First-principles data

| formula | symmetry | system | functional | remark | result |
|---|---|---|---|---|---|
| β-Ga2O3 | C2/m | interstitial As, charge +5, no free-carrier scattering, 1e20 defects/cm³, averaged over directions | PBEsol (partly with r2SCAN force constants) + T-matrix and Boltzmann transport | the same calculation in r2SCAN missed its lab check on dopants that give free carriers; the defect's scattering is probably a little low | lattice thermal conductivity κL at 300 K with the defect modeled as a massless force-constant perturbation 10.4 W/m·K |
| 3C-CSi | F-43m | substitutional Re on the C site (ReC), defect charge +1, 2S = 2, Re in a relaxed off-centre position, phonon-carrier scattering not included | PBEsol (partly with r2SCAN force constants) + T-matrix and Boltzmann transport | the same calculation in r2SCAN missed its lab check on dopants that give free carriers; the defect's scattering is probably a little low; leaves out scattering by the defect's spin or reorientation; from a small supercell, whose images affect the defect strongly | κ_lat(300 K) at a defect concentration of 1×10¹⁷ cm⁻³ 476 W/m·K; lattice thermal conductivity at 300 K for a defect concentration of 1 × 10¹⁸ cm⁻³ 437 W/m·K; lattice thermal conductivity at 300 K for a defect concentration of 1 × 10¹⁹ cm⁻³ 311 W/m·K; κph (T = 300 K, N_def = 1 × 10²⁰ cm⁻³) 122 W/m·K |
| 2H-AlN | - | substitutional Ni on the Al site (NiAl), orientation-averaged, 1E20 defects/cm3, defect charge -2 e, 1 unpaired e⁻, free-carrier scattering not included | r2SCAN + T-matrix and Boltzmann transport | this method missed its lab check on dopants that give free carriers; leaves out scattering by the defect's spin or reorientation | lattice thermal conductivity κL at 300 K in the mass-only approximation for defect scattering 220 W/m·K |
| B3 AlAs | - | substitutional Cr on the Al site (CrAl), charge state -1, 4 unpaired electrons, free-carrier scattering neglected, defect concentration 1 × 10²⁰ cm⁻³ | PBEsol (partly with r2SCAN force constants) + T-matrix and Boltzmann transport | the same calculation in r2SCAN missed its lab check on dopants that give free carriers; the defect's scattering is probably a little low; leaves out scattering by the defect's spin or reorientation; from a small supercell, whose images affect the defect strongly; sensitive to a small gap between the defect's levels | lattice thermal conductivity at 300 K with a boundary scattering length of 20 nm 5.56 W/m·K; lattice thermal conductivity at 300 K with a boundary scattering length of 100 nm 9.92 W/m·K; lattice thermal conductivity at 300 K with a boundary scattering length of 1000 nm 14.4 W/m·K |
| c-AsB | - | substitutional Ni on the B site (NiB), 1E20 defects/cc, defect charge +1, free-carrier scattering off | PBEsol (partly with r2SCAN force constants) + T-matrix and Boltzmann transport | the same calculation in r2SCAN missed its lab check on dopants that give free carriers; rough, as its electronic state depends on the k-points; the force constants are rough; sensitive to a small gap between the defect's levels | lattice thermal conductivity κL at 300 K in the mass-only approximation for defect scattering 303 W/m·K; lattice thermal conductivity at 300 K with defect scattering from force-constant changes only 97.6 W/m·K |